First-principles data

[DFT-LDA] P42/nmc tetragonal HfO2, La on 6.25% of cation sites, compensating O vacancies on 1.56% of O sites, on a (111) polar-phase template at +3% epitaxial strain, in its own energetically favored orientation, one Hf30La2O63 quasirandom configuration (remark: the same calculation in r2SCAN+rVV10 missed its lab check; the tetragonal cell is distorted, and is tetragonal only on average; linear only in small fields): average low-frequency dielectric constant at constant strain = 29.0, clamped static out-of-plane κ for a fourfold axis about 55° to the film normal = 23.6, lowest eigenvalue of the clamped static dielectric tensor = 21.8, intermediate principal value of the clamped static dielectric tensor = 27.7, highest principal static relative permittivity at constant strain = 37.6
[r²SCAN+rVV10] amorphous InGaZnO4 with 6.9 OH per nm², band of the bend of OH bonded to Ga and W (the higher in wavenumber of 2 such; one mode per cell) at the reacting site before the step O-WF5* + H2O → O-WF4(OH)* + HF (earlier: WF6 binds at O-H and loses F as HF), 1.2 nm² cell (remark: not checked against measurements; one small patch, and a learned potential made the glass): infrared band strength per cell for out-of-plane polarisation = 20 km/mol